DFT (r2SCAN) run on BaSiB2Se6 [P1] finished: electronic permittivity = 6.35, ionic permittivity = 4.68, refractive index = 2.52, birefringence = 0.096, reflectance below the gap = 0.186, electronic polarisability = 34.9 Å³ per formula unit